Computed values

product complex for the gas-phase ligand-exchange reaction TaHI4 + SiH4 → TaH2I3 + SiH3I, S = 0; r2SCAN-D4//ωB97X-D3(BJ) (remark: not checked against measurements); enthalpy relative to the separated reactants at 298 K 50.2 kJ/mol
encounter complex of MoCl4 and SiHCl preceding the gas-phase insertion that yields Mo(SiHCl2)Cl3, multiplicity = 3; PBE0-D3(BJ)//ωB97X-D3(BJ) (remark: not checked against measurements); enthalpy relative to the separated reactants at 298 K -95.7 kJ/mol
the reactant complex of the gas-phase protolysis Zn(C2H5)2 + (CH3)3CNH2 → Zn((CH3)3CNH)(C2H5) + C2H6, singlet; ωB97M-V//ωB97X-D3(BJ) (remark: not checked against measurements); enthalpy relative to the separated reactants at 298 K -47.7 kJ/mol
reactant complex of the gas-phase protolysis Si(CH3)3(N(CH3)2) + CH3C(O)OH → Si(CH3)2(N(CH3)2)(OC(CH3)(O)) + CH4, S = 0; PW6B95-D3(BJ)//ωB97X-D3(BJ) (remark: not checked against measurements); enthalpy relative to the separated reactants at 298 K -40.4 kJ/mol